Calculated properties

r2SCAN run on NaLa(CO3)2 (Pmc2_1, #26), temp. 300 K finished: a-axis lattice thermal conductivity = 2.1 W m-1 K-1, lattice thermal conductivity κl in the b direction = 1.6 W m-1 K-1, lattice thermal conductivity κl in the c direction = 2.2 W m-1 K-1
r2SCAN run on La3MgAg4 (P4/mmm, #123) finished: C44 = 10.6 GPa
r2SCAN run on MgIrF6 (R-3, #148) finished: Ir spin moment magnitude (with SOC) = 0.06 μ_B, net μ_spin (SOC) = 0.12 μB per formula unit
r2SCAN run on CaPtP2O7 (Imma) finished: Frohlich coupling strength for holes = 4.04, hole polaron stabilization energy = 230 meV
r2SCAN shifted to the HSE06 gap run on Ba2CaCu3F14 (C2/c, #15) finished: direct absorption coefficient at 589 nm = 62 per μm
r2SCAN with HSE06 band edges run on chalcopyrite CuBSe2 (I-42d), interstitial B, in the growth that favours it most (remark: further charges may be stable) finished: formation energy (EF = Eg/2) = 3.22 eV
r2SCAN run on Hf16.67O66.67Si16.67 glass, Ni incorporated on the Si site (Ni(Si)), site-averaged, EF at VBM, μ from fcc Ni and elemental Si (remark: the same calculation in HSE06 failed its lab check; a learned potential made the glass) finished: ΔHf of the defect, charge state 0 = 8.18 eV, ΔHf of the defect, charge state -1 = 8.98 eV, ΔHf of the defect, charge state -2 = 11.29 eV, ΔHf of the defect, charge state -3 = 15.71 eV
r2SCAN run on KLiBiF6 (P-31c) finished: magnetic moment = 0.00 μB/atom
r2SCAN run on Rb3KHg2F9 (P-3m1, #164) finished: magnitude of the Hg quadrupole coupling constant = 38.8 MHz, Hg NQR frequency ν_NQR (highest line) = 19.4 MHz
r2SCAN run on WO2 (P42/mnm) finished: TMF = 528 K, Curie-Weiss temperature θCW = 525 K
r2SCAN + spin-orbit coupling run on VZn (P4/mmm, #123) finished: magnetic anisotropy energy density = 0.045 MJ/m³, magnetic anisotropy energy (MAE) = 0.0077 meV per magnetic atom
r2SCAN run on Mg2Pd9Au (P4/mmm) finished: zz component of the Au electric-field-gradient tensor in its principal axis system = 0.81 ×10²¹ V/m², Au-site field-gradient asymmetry parameter = 0.00, magnitude of the Au quadrupole coupling constant = 10.7 MHz, Au NQR frequency ν_NQR (highest line) = 5.33 MHz